| crystal | case | theory | remark | result |
|---|---|---|---|---|
| AP-stacked CdI2-type ZnBr2 bilayer in the AbC AcB registry | atomic planes listed from the bottom, A/B/C for anions and a/b/c for cations | r2SCAN+rVV10 | - | interlayer spacing between the facing atomic planes 3.294 Å; interlayer breathing mode of rigid layers 28.0 cm-1 |
| an antiparallel bilayer of CdI2-type ZnBr2 on PtSe2 in AbC AcB stacking | sites lettered from the bottom, anions in capitals, strained to a common lattice | r2SCAN+rVV10 | not checked against measurements | interlayer spacing between the facing atomic planes 3.244 Å; electrostatic potential step (vacuum above minus below) 213.8 mV; interlayer shear mode of rigid layers 13.0 cm-1; interlayer breathing mode of rigid layers 25.1 cm-1; electron transfer from the lower layer to the upper -5.67 ×10¹² cm⁻² |
| a bilayer of WSiGeN4 (N-Si-N-W-N-Ge-N from the bottom) in AbBcBbA BcCaCcB stacking | sites lettered from the bottom, anions in capitals | rev-vdW-DF2 | not checked against measurements | interlayer spacing between the facing atomic planes 2.958 Å; electrostatic potential step (vacuum above minus below) -903.7 mV; interlayer shear mode of rigid layers 13.6 cm-1; interlayer breathing mode of rigid layers 25.4 cm-1 |
| bilayer of BiTeI (Te-Bi-I from the bottom) on BiTeI (I-Bi-Te from the bottom) in AcB CbA stacking | atomic planes listed from the bottom, A/B/C for anions and a/b/c for cations | r2SCAN+rVV10 | not checked against measurements | interlayer spacing between the facing atomic planes 3.337 Å; interlayer shear mode of rigid layers 10.3 cm-1; interlayer breathing mode of rigid layers 21.4 cm-1 |
| bilayer of GaSe-type GaInS2 (S-Ga-In-S from the bottom) on GaSe-type GaInS2 (S-In-Ga-S from the bottom) in AbbA BaaB stacking | atomic planes listed from the bottom, A/B/C for anions and a/b/c for cations | optB86b-vdW | not checked against measurements | interlayer spacing between the facing atomic planes 3.104 Å; interlayer shear mode of rigid layers 14.9 cm-1; interlayer breathing mode of rigid layers 29.0 cm-1 |
| a parallel bilayer of MoSi2N4 in AbBcBbA BcCaCcB stacking | under a vertical pressure of 4 GPa, sites lettered from the bottom, anions in capitals | LDA | not checked against measurements | interlayer spacing between the facing atomic planes 2.687 Å; electrostatic potential step (vacuum above minus below) 278.0 mV; interlayer shear mode of rigid layers 26.3 cm-1; interlayer breathing mode of rigid layers 49.5 cm-1; mean electrostatic potential at the upper layer's atoms minus the lower's 270.9 mV |
| parallel bilayer of Bi2Se3 in AbCaB CaBcA stacking | atomic planes listed from the bottom, A/B/C for anions and a/b/c for cations | r2SCAN+rVV10 | - | interlayer spacing between the facing atomic planes 2.822 Å; interlayer shear mode of rigid layers 12.5 cm-1; interlayer breathing mode of rigid layers 18.0 cm-1 |
| bilayer of BiTeCl (Te-Bi-Cl from the bottom) in AbC AcB stacking | atomic planes listed from the bottom, A/B/C for anions and a/b/c for cations | LDA | not checked against measurements | interlayer spacing between the facing atomic planes 2.867 Å; electrostatic potential step (vacuum above minus below) -1696.5 mV; interlayer shear mode of rigid layers 13.2 cm-1; interlayer breathing mode of rigid layers 24.7 cm-1 |